Computed values

Task: estimate the r²SCAN+rVV10 result for C4H6N2O4S (P-1).
Answer: number of electrons in occupied 2p states per C atom 2.6, occupied C 2p band center relative to the valence band maximum -5.06 eV, number of electrons in occupied 1s states per H atom 0.6, occupied H 1s band center relative to the valence band maximum -6.38 eV, number of electrons in occupied 2p states per O atom 4.9 and occupied O 2p band center relative to the valence band maximum -2.69 eV